compound & case & method & remark & result \\
\hline
S-site substitutional CH in a single layer of GaS in vacuum & - & HSE06 hybrid DFT & - & most stable charge with Fermi level in mid gap -1 e; highest stable charge 1 e; lowest stable charge -1 e \\
Si (silicon) & Ga_Si–In_Si, net spin 0 μB at charge 0 and 1 μB at charge -1 & HSE06 hybrid DFT & such barriers missed their lab check, and real ones can be far lower & Marcus capture barrier (electron capture at charge 0) 0.07 eV; Marcus capture barrier (hole capture at charge -1) 0.22 eV \\
gaseous PH2(vinyl) & name: vinylphosphine & binary-encounter-Bethe (BEB) theory on G0W0 levels//ωB97X-D3(BJ) & not checked against measurements & total electron-impact ionization cross section at 10 eV 0.0144 Å²; total electron-impact ionization cross section at 12 eV 0.580 Å²; total electron-impact ionization cross section at 15 eV 1.80 Å²; total electron-impact ionization cross section at 20 eV 4.09 Å²; total electron-impact ionization cross section at 30 eV 7.27 Å²; total electron-impact ionization cross section at 50 eV 9.51 Å² \\
Rh at the Σ13 (431)[-111] symmetric tilt grain boundary in bcc Mo & one solute atom per 1.01 nm² & RPBE & only its sign in r2SCAN was checked against measurements & Rice-Wang change in the work of separation per solute atom (negative if embrittling) (solute at its most stable site on either fracture surface) -0.35 eV \\
near-interface V_O–H complex for a-Al₂O₃ on ZnO(11-20) & 0.5 Å into the amorphous Al2O3 from interface 1 & r2SCAN meta-GGA & one site in one model; a lower structure may be missing; the passivant doesn't stay bonded at the defect; its depth differs with its charge; not checked against measurements & binding energy (positive if bound) relative to a free H atom (Fermi level at the VBM of ZnO) 3.89 eV; binding energy (positive if bound) relative to a free H atom (Fermi level at mid-gap of ZnO) 3.27 eV; binding energy (positive if bound) relative to a free H atom (Fermi level at the CBM of ZnO) 2.65 eV \\
stack of two identically oriented MoSi₂N₄ monolayers in the AbBcBbA BcCaCcB arrangement & under a vertical pressure of 2 GPa, sites lettered from the bottom, anions in capitals & r2SCAN+rVV10 & not checked against measurements & interlayer spacing between the facing atomic planes 2.842 Å; electrostatic potential step (vacuum above minus below) 186.6 mV; interlayer shear mode of rigid layers 22.7 cm-1; interlayer breathing mode of rigid layers 43.9 cm-1; mean electrostatic potential at the upper layer's atoms minus the lower's 182.2 mV; electron transfer from the lower layer to the upper -4.03 ×10¹² cm⁻² \\
transition state for the gas-phase protolysis reaction SiH₂Cl₂ + CH₃C(O)OH → SiHCl₂OC(CH₃)(O) + H₂ & singlet path & ωB97X-D3(BJ) & - & magnitude of the imaginary frequency 935 cm-1; Si-H distance (additional bond between the two reactants) 2.24 Å; Si-H Mayer bond order (additional bond between the two reactants) 0.14; total Hirshfeld charge on the first reactant's atoms -0.17 e \\
AlN (aluminum nitride) & Ca_Al–Mg_Al, charge -1, spin 1/2, about Cs symmetry, nucleus: Al with 4 N at 1.88 to 1.90 Å, 3.22 Å from the atom with the most spin & PBEsol on HSE06 geometries & - & quadrupole coupling eQVzz/h of ²⁷Al 2.18 MHz; net spin on the atom (in its Voronoi cell) 0.000 electrons \\
reaction HfCpCl3* → HfCl3* + (Cp)* on Si-terminated HfSi(210) (axes b < c < a) & - & harmonic transition-state theory on r2SCAN+rVV10//rev-vdW-DF2 & the same calculation in rev-vdW-DF2 missed its lab check on barriers; DFT didn't follow the whole path & log10 of the forward rate constant in s⁻¹ (200 °C) 5.1; log10 of the forward rate constant in s⁻¹ (300 °C) 6.6; log10 of the forward rate constant in s⁻¹ (400 °C) 7.6; log10 of the backward rate constant in s⁻¹ (300 °C, per site at unit coverages) 5.3; log10 of the reaction probability per collision from the gas (300 °C) 0.0 \\
gaseous HCO & name: formyl radical & G0W0@ωB97X-D3(BJ)//ωB97X-D3(BJ) & not checked against measurements & binding energy of occupied level 7 (counted from the highest, with levels of like energy grouped) 20.2 eV; binding energy of occupied level 8 (counted from the highest, with levels of like energy grouped) 21.1 eV; binding energy of occupied level 9 (counted from the highest, with levels of like energy grouped) 34.3 eV \\
baddeleyite (zirconia) & Bᵢ defect & r2SCAN with HSE06 band edges & a lower state may be missing; the host's gap may be too narrow & transition level above valence band (-1/-3) 4.67 eV; transition level below conduction band (-1/-3) 0.54 eV \\
a-InGaZnO (In:Ga:Zn = 5:1:3) & O atom (bonded to 2 In, 1 Ga and 1 Zn; to 1 In, 1 Ga and 1 Zn without the defect; 3.07 Å from the defect) at an O vacancy (charge +2; the missing O was bonded to 2 In and 2 Zn; nearest metals Zn at 1.8 Å, Zn at 2.0 Å, In at 2.4 Å, In at 2.4 Å and Ga at 3.1 Å) & HSE06 on r2SCAN geometries & such values missed their lab check; a learned potential made the glass; includes a lasting rearrangement of the glass & quadrupole coupling C_Q of ¹⁷O 3.47 MHz \\